Ce2Ga3Sn3 [Pmmm] was studied in r²SCAN, where its surface energy of the lowest termination of the easiest face equals 0.60 J/m² and its work function of the lowest termination of the easiest face equals 3.79 eV.

Within r²SCAN, Sc5Ru6Sn [P-3m1] is found to have a surface energy of the lowest termination of the easiest face of 1.11 J/m² and a work function of the lowest termination of the easiest face of 3.62 eV.

Within r2SCAN+rVV10, TiTaTe4 [P-3m1] is found to have a surface energy of the lowest termination of the easiest face of 0.20 J/m² and a work function of the lowest termination of the easiest face of 4.95 eV.